compound; system; functional; remark; result
(101)-oriented α-cristobalite SiO2 with surface concentrations of 2.4 × 10¹⁴ OSi(CH3)3/cm² and 2.4 × 10¹⁴ OH/cm²; "C atom (bonded to 3 H and Al; one of 2 alike) of intact adsorbed AlHMe2, surface coverage 0.61 nm⁻²"; r²SCAN ΔSCF on r²SCAN+rVV10 geometries; "not checked against measurements; one of several forms of this termination"; "core-level C 1s binding-energy shift (relative to C bonded to 3 H and Al in gaseous AlHMe2) -1.83 eV; initial-state part of the C 1s shift (relative to C bonded to 3 H and Al in gaseous AlHMe2) -0.89 eV; final-state (screening) part of the C 1s shift (relative to C bonded to 3 H and Al in gaseous AlHMe2) -0.94 eV"
surface-hydroxylated m-ZrO2(001) (7.5 OH_br/nm²); "C atom (in C6H17HfN2O; bonded to 2 H, N and C; one of 2 alike) of the adsorbed product of the step O-Hf(NEtMe)3* + H2O → O-Hf(NEtMe)2(OH)* + HNEtMe (earlier: Hf(NEtMe)4 binds at O-H and loses NEtMe as HNEtMe), surface coverage 0.93 nm⁻²"; r²SCAN ΔSCF on r²SCAN+rVV10 geometries; "not checked against measurements; the product may have lower forms"; "C 1s binding energy shift relative to C bonded to 2 H, N and C in gas-phase Hf(NEtMe)4 -0.60 eV; initial-state component of the C 1s CLS relative to C bonded to 2 H, N and C in gaseous TEMAH 0.31 eV; final-state (screening) contribution to the C 1s core-level shift relative to C bonded to 2 H, N and C in gaseous Hf(NEtMe)4 -0.91 eV"
uncovered, distorted (100) face of TaN in its cubic phase; C atom (bonded to 3 H and Al) of intact adsorbed AlMe2Cl, surface coverage 0.65 nm⁻²; RPBE ΔSCF on r²SCAN+rVV10 geometries; "not checked against measurements; the thin slab distorts; the surface is metastable, as it has a lower form; the slab is probably too thin, so it may be 0.4 eV off; the hole is probably overscreened in this small cell"; ΔBE(C 1s) vs. C bonded to 3 H and Al in AlMe2Cl(g) (adsorbate-free surface work function added) -2.07 eV
bare NiSi(010), in the setting Pnma, whose b is the shortest axis; C atom (bonded to O and Co) of intact adsorbed CoCp(CO)2, coverage 0.89 per nm²; PBEsol ΔSCF on r²SCAN+rVV10 geometries; "not checked against measurements; the thin slab distorts; the surface is metastable, as it has a lower form; partly dissociated, with a bond stretched by over 18%"; C 1s binding energy shift vs. C bound to O and Co in gaseous CpCo(CO)2 (adsorbate-free surface's work function added) -2.22 eV